Calculated properties

Compound	Symmetry	Case	Theory	Remark	Result
ferroelectric Pca2_1 Hf<sub>0.5</sub>Zr<sub>0.5</sub>O<sub>2</sub>(001) film sandwiched between Ti-terminated TiN(111) electrodes under short-circuit conditions	-	8 cation planes thick, ordered alloy, rock-salt TiN strained to fit the film, abrupt single-domain model, polarization counted from cubic fluorite, with V in place of all the outermost cations and 1/2 O added for each outermost cation at its top interface, polarized toward the top interface	RPBE on r²SCAN+rVV10 geometries	not checked against measurements; sensitive to spin; the reference film became distorted at an interface	top-contact Schottky barrier for electrons minus that of the stoichiometric contact 1.41 eV
Al(CH<sub>3</sub>)<sub>2</sub>Cl* dissociation to Al(CH<sub>3</sub>)<sub>2</sub>* and Cl* on the Al/Sc-terminated Al<sub>3</sub>Sc(111) surface at a preadsorbed Al coverage of 16.4 nm⁻²	-	1.16 nm² cell	rev-vdW-DF2	this method missed its lab check on clean surfaces' barriers; the surface itself rearranges	E<sub>TS</sub> − E(gas-phase reactant) -1.07 eV
aqueous [Cu(C5H7O2)2(H2O)2]	-	octahedral, doublet, ligand bound by 4 carbonyl O; ligand, in any protonation state: acetylacetonate	B3LYP-D4/C-PCM with no outer waters	-	harmonic frequency of the highest-energy normal mode 3850 1/cm
Hf<sub>0.75</sub>Zr<sub>0.25</sub>O<sub>2</sub>:Gd (Pca2₁, 12.5% cation-site substitution, 3.12% of O sites vacant for charge balance)	-	stress-free, one quasi-random Hf21Zr7Gd4O62 cell	HSE06	not checked against measurements	mean high-frequency relative permittivity 4.37
orthorhombic YF3	Pnma	interstitial P	HSE06	a lower state may be missing; a charge may not be stable; a further charge may be stable; the carriers may be the host's own; this method missed its lab check	minimum stable charge q<sub>min</sub> -5 e
amorphous indium gallium oxide with an atomic In:Ga ratio of 1:1	-	O atom (bonded to 1 In and 2 Ga at 1.89 to 2.12 Å), defect-free, quenched sample 7	LAK on r²SCAN geometries	such values missed their lab check; a learned potential made the glass	C_Q (e²qQ/h) of ¹⁷O 4.46 MHz
bare Ge(100), with buckled dimers (p(2×2))	-	N atom (bonded to 2 C and Hf; one of 2 alike) of intact adsorbed Hf(NMe2)4, coverage 0.78 per nm²	PBEsol ΔSCF on r²SCAN+rVV10 geometries	not checked against measurements	N 1s binding energy minus that of N bonded to 2 C and one Hf in Hf(NMe2)4 gas 0.07 eV
hexagonal V<sub>2</sub>AlC (vanadium aluminum carbide)	No. 194	cadmium diffusing by the vacancy mechanism, on Al's site, paired with a vacancy of Al	RPBE on r²SCAN geometries	the same calculation in r2SCAN missed its lab check	diffusion activation energy at constant vacancy concentration 0.70 eV